DFT results

| formula | space group | system | method | remark | result |
|---|---|---|---|---|---|
| PbB2Se4(100) surface | I422, tetragonal | slab thickness = 3.7 Å | TASK | - | electron affinity (EA) 3.79 eV |
| RbSbS2 | P-1, triclinic | - | DFT-LDA | doubtful: it includes the strain energy of another functional's geometry | ΔE_f -0.77 eV/atom |
| Pd3Au8 | C2/m, monoclinic | Cd atom occupying an Au lattice site (Cd_Au) (site 3 of 4), sublattice concentration 1/24 | r2SCAN meta-GGA | - | DOS within ~0.4 eV of E_F 0.294 states/eV per atom |
| MgMnP | P4/nmm | (100) surface, 5.6 Å film | r2SCAN meta-GGA | - | surface energy γ 1.16 J/m^2 |
| HgMg3Te4 | Pmm2, orthorhombic | - | WC | - | average electron effective mass 0.13 m_0 |
| Y2CSe | R-3m, rhombohedral | - | vdW-DF3-opt1 | - | DOS within ~0.4 eV of E_F 0.129 states/eV per atom |
| BaHfAs2 | R-3m, rhombohedral | neutral Hf on the Ba site (Hf_Ba), 28-atom host supercell | HSE06 hybrid DFT | - | DOS within ~0.4 eV of E_F 0.216 states/eV per atom |
| VAgAl2 | P4/mmm | (110) surface, 3.9 Å film | vdW-DF-C09 | - | work function 4.05 eV |
| Ba8RhAu4 | R-3m, rhombohedral | neutral Ba vacancy defect (Vac_Ba) (3-fold site), 26-atom host supercell | rev-vdW-DF2 | - | DOS within ~0.4 eV of E_F 0.657 states/eV per atom |
| CsGdTe4 | P4/nbm, tetragonal | neutral Gd self-interstitial (Gd_i), vs. pure elements, 24 atoms/cell | DFT (PBEsol) | doubtful | formation energy E_f 0.39 eV |
| MnRhTe | F-43m, cubic | - | HSE06 hybrid DFT | - | net spin moment 1.41 Bohr magnetons per atom |
| Co3PtCu3 | R3m, rhombohedral | - | DFT (PBEsol) | - | ΔE_f 0.14 eV/atom |
| MnPt3Sb8 | R-3, rhombohedral | - | HSE06 hybrid DFT | not the ground state | DOS within ~0.4 eV of E_F 0.142 states/eV per atom; near-E_F spin polarization 14.07 %; highest spin magnetic moment among all atomic sites 3.695 μ_B |
| B4PAsSb2 | Pmm2 | S substituting for As, 1 in 8 | r2SCAN meta-GGA | doubtful | energy of substitution 1.23 eV |
| La2Au4Ag3(001) surface | Fmmm, orthorhombic | slab thickness = 14.5 Å | r2SCAN meta-GGA | doubtful | DOS within ~0.2 eV of E_F 0.477 states/eV per atom |
| H2FePO5 | C2/c | - | LDA+U+SOC | not the ground state | highest spin magnetic moment among all atomic sites 4.304 μ_B; maximum absolute local orbital moment 0.018 μ_B |
| AgZnVO4(100) surface | I-4, tetragonal | slab thickness = 12.6 Å | r2SCAN meta-GGA | - | VBM depth below vacuum 7.15 eV |
| Mg2Pb3S3Se2(11-20) surface | R-3m, rhombohedral | slab thickness = 4.0 Å | rSCAN | - | electron affinity (EA) 2.85 eV |
| Mn2ReCdGe2 | Cccm | - | MACE-MPA-0 (machine-learned potential) | - | ΔE_f 0.14 eV/atom |
| Rb2AuCuTe2(010) surface | C2/m, monoclinic | slab thickness = 8.1 Å | MGGAC | - | electron affinity (EA) 2.95 eV |
| Ga2Al3P4As(010) surface | Imm2, orthorhombic | slab thickness = 5.8 Å | HSE06 hybrid DFT | - | theoretical E_g^dir 1.224 eV |
| VMnNiGa | F-43m, cubic | - | r²SCAN+rVV10 | - | DOS within ~0.4 eV of E_F 0.892 states/eV per atom |
| Cs2BaSn2S4 | C2/m, monoclinic | - | DFT (PBEsol) | - | directionally averaged hole effective mass (harmonic mean) 0.571 m_0; isotropic shear modulus μ (Hill approximation) 8.98 GPa; Young's modulus (Voigt–Reuss–Hill average) 23.72 GPa; Poisson's ratio (Voigt–Reuss–Hill average) 0.321; polycrystalline P-wave velocity 2.784 km s⁻¹ |
| HfSb2 | P4/nmm, tetragonal | neutral Sb on the Hf site (Sb_Hf), 24-atom host supercell | TASK | - | DOS within ~0.4 eV of E_F 0.327 states/eV per atom |